Calculated properties

According to RPBE, a (101̄0)-oriented surface of Pb₃Hf₅B (P6₃/mcm, No. 193) (remark: on (10−10), next to Hf) has an activation barrier Ea for H₂O(ads) dissociation calculated with the RPBE functional of 0.55 eV and a transition-state energy ETS for dissociative adsorption of H₂O with the RPBE functional of -0.011 eV.
According to RPBE, a (010)-oriented surface of Sc₇As₂Te₂ (Imm2, No. 44) (remark: on the Sc side of (010), next to Sc) has an activation barrier Ea for H₂O(ads) dissociation calculated with the RPBE functional of 0.31 eV, a transition-state energy ETS for dissociative adsorption of H₂O with the RPBE functional of -0.54 eV and a dissociative chemisorption energy of H₂O with fragments on neighbouring sites at the RPBE level of -3.39 eV.
At the RPBE level, a (011̄2)-oriented surface of Zr₂YN₃ (P3̄m1, No. 164) (remark: on (01−12), O next to Y, H to N and Y) shows an activation barrier Ea for H₂O(ads) dissociation calculated with the RPBE functional of 0.12 eV and a transition-state energy ETS for dissociative adsorption of H₂O with the RPBE functional of -0.35 eV.
According to RPBE, a (100)-oriented surface of rocksalt HfN (remark: on (100), O next to Hf, H to Hf and N) has an activation barrier Ea for H₂O(ads) dissociation calculated with the RPBE functional of 0.41 eV and a transition-state energy ETS for dissociative adsorption of H₂O with the RPBE functional of -0.03 eV.
According to RPBE, a (041)-oriented surface of MoTa₇ (Cmmm, No. 65) (remark: on (041), next to Ta) has an activation barrier Ea for H₂O(ads) dissociation calculated with the RPBE functional of 0.27 eV, a transition-state energy ETS for dissociative adsorption of H₂O with the RPBE functional of -0.088 eV and a dissociative chemisorption energy of H₂O with fragments on neighbouring sites at the RPBE level of -2.44 eV.
According to RPBE, the (101) surface of Ti2Ge (I4/mcm) (remark: on (101), nearest to Ti) has an activation barrier Ea for H₂O(ads) dissociation calculated with the RPBE functional of 0.27 eV, a transition-state energy ETS for dissociative adsorption of H₂O with the RPBE functional of -0.50 eV and a dissociative chemisorption energy of H₂O with fragments on neighbouring sites at the RPBE level of -2.23 eV.
According to RPBE, the (01-18) surface of Zr3TiN4 (R-3m) (remark: on (01−18), O next to Zr, H to N and Zr) has an activation barrier Ea for H₂O(ads) dissociation calculated with the RPBE functional of 0.22 eV and a transition-state energy ETS for dissociative adsorption of H₂O with the RPBE functional of -0.15 eV.
At the RPBE level, a (101̄0)-oriented surface of IrFe₃Hf₂ (P6₃/mmc, No. 194) (remark: on (10−10), O next to Hf, H to Fe and Hf) shows an activation barrier Ea for H₂O(ads) dissociation calculated with the RPBE functional of 0.17 eV, a transition-state energy ETS for dissociative adsorption of H₂O with the RPBE functional of -0.523 eV and a dissociative chemisorption energy of H₂O with fragments on neighbouring sites at the RPBE level of -2.17 eV.
According to RPBE, a (101̄4)-oriented surface of ordered Hf₀.₅Zr₀.₅N (R3̄m, No. 166) (remark: on (10−14), O next to Hf, H to Hf and N) has an activation barrier Ea for H₂O(ads) dissociation calculated with the RPBE functional of 0.26 eV and a transition-state energy ETS for dissociative adsorption of H₂O with the RPBE functional of -0.10 eV.
According to RPBE, a (110)-oriented surface of CsCl-type ZnY (remark: on (110), O nearest to Y, H to Zn) has an activation barrier Ea for H₂O(ads) dissociation calculated with the RPBE functional of 0.28 eV and a transition-state energy ETS for dissociative adsorption of H₂O with the RPBE functional of -0.29 eV.
According to RPBE, a (111)-oriented surface of NiNb₃ (Pm3̄n, No. 223) (remark: on (111), O next to Nb, H to Nb and Ni) has an activation barrier Ea for H₂O(ads) dissociation calculated with the RPBE functional of 0.38 eV, a transition-state energy ETS for dissociative adsorption of H₂O with the RPBE functional of -0.29 eV and a dissociative chemisorption energy of H₂O with fragments on neighbouring sites at the RPBE level of -1.73 eV.
At the RPBE level, a (110)-oriented surface of Ni₁₆Hf₆Ge₇ (Fm3̄m, No. 225) (remark: on the Hf2Ni8Ge3 side of (110), O next to Hf, H to Hf and Ni) shows an activation barrier Ea for H₂O(ads) dissociation calculated with the RPBE functional of 0.27 eV and a transition-state energy ETS for dissociative adsorption of H₂O with the RPBE functional of -0.53 eV.